| Compound | Symmetry | Functional | Remark | E_form [eV per atom] |
|---|---|---|---|---|
| TiSiO4 | I-4m2 | MS2 | doubtful: it includes the strain energy of another functional's geometry | -2.79 |
| Al2 F4 V1 | I4/mmm | DFT (LDA) | doubtful: it includes the strain energy of another functional's geometry | -2.23 |
| Cr1 Mn1 S6 Ta1 | Cm | optB86b-vdW | doubtful: it includes the strain energy of another functional's geometry | -0.89 |
| ordered Hg₀.₄Zn₀.₆S₀.₂Se₀.₈ | R3m | PET-OMAD-S (machine-learned potential) | - | -0.47 |
| ordered Sc₀.₃₇₅In₀.₃₇₅Al₀.₂₅N | P2/m | DFT-PBEsol | - | -0.93 |
| ordered Ge₀.₅Si₀.₅O₂ | Cc | WC | doubtful: it includes the strain energy of another functional's geometry | -2.16 |
| Pb2SSe | P-4m2 | WC | - | -0.27 |
| Ca1 La2 Mg3 | P4/mmm | r²SCAN+SOC | - | -0.11 |
| TiTaWMo | Pm | rev-vdW-DF2 | doubtful: it includes the strain energy of another functional's geometry | -0.07 |
| LaHCl2 | P63/mmc | TM | doubtful: it includes the strain energy of another functional's geometry | -1.98 |
| Pt7 Sb1 | Fm3̄m | rMS-RPBEl | - | -0.11 |
| SrAgZnGa | R3m | DFT-PBEsol | - | -0.26 |